CeDyS₃ [Pnma, #62]; r2SCAN shifted to the HSE06 gap; RI at 589 nm (along a) 2.68; refractive index along the b axis at 589 nm 2.65; refractive index at 589 nm for light polarized along c 2.65
SrScAsO [Pmc2₁, #26]; r2SCAN shifted to the HSE06 gap; RI at 589 nm (along a) 3.01; refractive index along the b axis at 589 nm 2.59; refractive index at 589 nm for light polarized along c 2.62
V₄O₇F₅ [P1, #1]; r2SCAN+U shifted to the HSE06 gap; refractive index n at 37° from [010] (λ = 589 nm) 2.15; refractive index for 589 nm light polarised at an angle of 29° to the a-axis 2.28; principal index of refraction at λ = 589 nm with vibration direction 54° from c 2.41
K₂Li₄UO₆ [P3̄m1, #164]; r2SCAN shifted to the HSE06 gap + SOC; ordinary index no at 589 nm (E ⊥ c) 1.79; refractive index at 589 nm for light polarized along c 1.78